LaTaON2 [Pmc21, no. 26] was studied in r2SCAN, where its distance to the next valence band equals 0.00 eV.

Li2Nb4O11 [C2/m, no. 12] was studied in r²SCAN+rVV10, where its distance to the next valence band equals 0.13 eV.

Within r2SCAN, CeTh3O8 [Pm-3m, no. 221] is found to have a distance to the next valence band of 0.00 eV.

Within r²SCAN+rVV10, C22H32N2O11 [P1, no. 1] is found to have a distance to the next valence band of 0.01 eV.

Li2CrPoO6 [R3] was studied in r2SCAN, where its distance to the next valence band equals 0.44 eV.

Within r2SCAN, InZrF5 [C2/c, no. 15] is found to have a distance to the next valence band of 0.67 eV.

Pd2SeBr2 [I41/amd] was studied in r²SCAN+rVV10, where its distance to the next valence band equals 0.00 eV.

Within r²SCAN+rVV10, Cs2NaNdI6 [Fm-3m] is found to have a distance to the next valence band of 0.00 eV.

Within r²SCAN+rVV10, Nb2Se9 [P-1, no. 2] is found to have a distance to the next valence band of 0.01 eV.

Within r2SCAN, Sr3Si4 [P42/mnm, no. 136] is found to have a distance to the next valence band of 0.00 eV.

LiNbFeSn [F-43m] was studied in r2SCAN, where its distance to the next valence band equals 0.00 eV.

NaLuPo2 [R-3m, no. 166] was studied in r²SCAN+rVV10, where its distance to the next valence band equals 0.00 eV.

Within r2SCAN, CsKGa2H8 [R-3, no. 148] is found to have a distance to the next valence band of 0.00 eV.

Within r2SCAN, MgTiWO6 [P-31c] is found to have a distance to the next valence band of 0.01 eV.

CsMgScBr6 [P312, no. 149] was studied in r²SCAN+rVV10, where its distance to the next valence band equals 0.00 eV.

Na2AgYBr6 [R3, no. 146] was studied in r²SCAN+rVV10, where its distance to the next valence band equals 0.00 eV.

SrNiC2 [Amm2, no. 38] was studied in r2SCAN, where its distance to the next valence band equals 0.83 eV.

Within r2SCAN, Sr3SeF3 [R-3, no. 148] is found to have a distance to the next valence band of 2.85 eV.

Within r2SCAN, Ga7AlP8 [F-43m, no. 216] is found to have a distance to the next valence band of 0.00 eV.

AlAsO4 [I41md, no. 109] was studied in r2SCAN, where its distance to the next valence band equals 0.57 eV.

CsK2Ag3Bi2 [R-3m, no. 166] was studied in r²SCAN+rVV10, where its distance to the next valence band equals 0.00 eV.

Cs2VSeS2 [C2/m, no. 12] was studied in r²SCAN+rVV10, where its distance to the next valence band equals 1.04 eV.

Na3AsS3 [P213] was studied in r2SCAN, where its distance to the next valence band equals 0.00 eV.

Within r²SCAN+rVV10, vacancy-ordered double perovskite K2PdBr6 is found to have a distance to the next valence band of 0.00 eV.

RaSr2Bi2 [P-3m1, no. 164] was studied in r²SCAN+rVV10, where its distance to the next valence band equals 0.15 eV.

Within r2SCAN, K5SbO4F2 [Amm2, no. 38] is found to have a distance to the next valence band of 0.00 eV.

Within r²SCAN+rVV10, (C6H10N2)Br2 [P-1, no. 2] is found to have a distance to the next valence band of 0.05 eV.

Within r²SCAN+rVV10, FrCuO [Cmcm] is found to have a distance to the next valence band of 0.23 eV.

Fr2LiDyI6 [Fm-3m] was studied in r²SCAN+rVV10, where its distance to the next valence band equals 0.00 eV.

RbCd(CO3)F [P-6c2, no. 188] was studied in r2SCAN, where its distance to the next valence band equals 0.00 eV.

SrPdWO6 [P312] was studied in r2SCAN, where its distance to the next valence band equals 0.27 eV.

Within r2SCAN, KTlBe2F8 [C2/m, no. 12] is found to have a distance to the next valence band of 0.02 eV.